LDA+U predicts that the (100) surface of Ba2Cu2Cd2S5 (C2/m) (19.9 Å film) (remark: doubtful: it includes the strain energy of another functional's geometry) has a surface energy of 0.59 J/m².
BEEF-vdW gives the (100) surface of In4GaAs5 (I-4m2) (8.5 Å film) (remark: doubtful: it includes the strain energy of another functional's geometry) a surface energy of 0.49 J/m².